Calculated properties

L12 PtAu3 (111), 7.0 Å film by WC (remark: doubtful: the k-mesh, or the interpolation on it, may be too coarse) → DOS near E_F (about ±0.2 eV) 0.417 states/eV per atom